Nb1 S8 V2 W1 in Pmm2, no. 25, neutral S vacancy (next to 1 V and 2 W), 24 atoms per supercell; rVV10; mean outward NN displacement Δr around the defect 0.068 Å; displacement d_max of the most displaced host atom 0.244 Å
Al1 Co2 Ti2(100) in P4/mbm, no. 127, d_slab = 6.8 Å; DFT (r2SCAN); DOS near E_F (about ±0.2 eV) 0.971 states/eV per atom